orthorhombic TiSi₂ [Cmcm, no. 63], vacancy-mediated Ni diffusion, on Si's site, paired with a vacancy of Si, axes a < c < b
functional: optB86b-vdW on r²SCAN geometries
remark: not checked against measurements
solute-vacancy binding energy (positive if they attract): -0.21 eV

aqueous cleavage of the Si-Cl bond of Si(SiH3)3-Cl (a cluster model of silicon after a halogen's etch) by HO2⁻ (keeping its O-O bond), 3 further explicit waters, etchant at 1 mol/L, associative path
functional: LC-ωPBE-D3(BJ)/SMD//B3LYP-D4
remark: this method missed its lab check; rough, as its top isn't a saddle
Gibbs energy barrier at 25 °C (largest rise from the reactants or any minimum reached first): 19.3 kJ/mol
log10 of the Eyring rate per bond in s⁻¹ (25 °C, 1 mol/L of etchant): 9.4